Compound & System & Method & Remark & Result \\
\hline
6-layer stack of BN in Ab Bc Ab Bc Ca Bc stacking & sites lettered from the bottom, anions in capitals & rev-vdW-DF2 with spin-orbit coupling & not checked against measurements & difference in mean electrostatic potential at the atomic sites (layer 2 minus layer 1, counted from the bottom) 157.0 mV; difference in mean electrostatic potential at the atomic sites (layer 3 minus layer 2, counted from the bottom) -128.8 mV; difference in mean electrostatic potential at the atomic sites (layer 4 minus layer 3, counted from the bottom) 136.7 mV; difference in mean electrostatic potential at the atomic sites (layer 5 minus layer 4, counted from the bottom) 133.9 mV; difference in mean electrostatic potential at the atomic sites (layer 6 minus layer 5, counted from the bottom) -157.1 mV \\
6L WSe₂ stack with AbA BcB CaC BcB CaC AbA stacking & sites lettered from the bottom, anions in capitals & rev-vdW-DF2 with spin-orbit coupling & not checked against measurements & difference in mean electrostatic potential at the atomic sites (layer 2 minus layer 1, counted from the bottom) -42.5 mV; difference in mean electrostatic potential at the atomic sites (layer 3 minus layer 2, counted from the bottom) -50.9 mV; difference in mean electrostatic potential at the atomic sites (layer 4 minus layer 3, counted from the bottom) 49.3 mV; difference in mean electrostatic potential at the atomic sites (layer 5 minus layer 4, counted from the bottom) -51.7 mV; difference in mean electrostatic potential at the atomic sites (layer 6 minus layer 5, counted from the bottom) -61.5 mV \\
AbbA–CaaC–AccA–CaaC-stacked 4L GaS & sites lettered from the bottom, anions in capitals & rev-vdW-DF2 with spin-orbit coupling & not checked against measurements & difference in mean electrostatic potential at the atomic sites (layer 2 minus layer 1, counted from the bottom) 23.3 mV; difference in mean electrostatic potential at the atomic sites (layer 3 minus layer 2, counted from the bottom) -0.4 mV; difference in mean electrostatic potential at the atomic sites (layer 4 minus layer 3, counted from the bottom) -7.9 mV \\
a 5-layer stack of MoSe2 in AbA BcB CaC AbA CaC stacking & sites lettered from the bottom, anions in capitals & r²SCAN+rVV10 & not checked against measurements & difference in mean electrostatic potential at the atomic sites (layer 2 minus layer 1, counted from the bottom) -40.3 mV; Δne transferred upwards from layer 1 to layer 2 1.41 ×10¹² cm⁻²; difference in mean electrostatic potential at the atomic sites (layer 3 minus layer 2, counted from the bottom) -49.4 mV; Δne transferred upwards from layer 2 to layer 3 1.51 ×10¹² cm⁻²; difference in mean electrostatic potential at the atomic sites (layer 4 minus layer 3, counted from the bottom) -47.8 mV; Δne transferred upwards from layer 3 to layer 4 1.52 ×10¹² cm⁻² \\